Simulation summary

Crystal & System & Theory & Remark & Quadrupole coupling C_Q of ¹⁷O [MHz] \\
\hline
amorphous oxide with a metal composition of In:Ga:Zn = 4:1:1 & O atom (bonded to 1 In and 2 Ga; to 2 In and 2 Ga without the defect; 1.93 Å from the defect) at an O vacancy (charge +2; the missing O was bonded to 2 In and 1 Ga; nearest metals In at 2.0 Å, Ga at 2.1 Å, In at 2.7 Å, Zn at 3.1 Å and Ga at 3.1 Å) & HSE06 on r2SCAN geometries & such values missed their lab check; a learned potential made the glass; the sign means little, as η is near 1 & -4.10 \\